Computed values

When Cu<sub>3</sub>AsS<sub>4</sub> [P-43m] (+1.6% biaxial strain in the (001) plane) is calculated with revTPSS, the density of states within about 0.2 eV of the Fermi level is 0.312 states/eV per atom.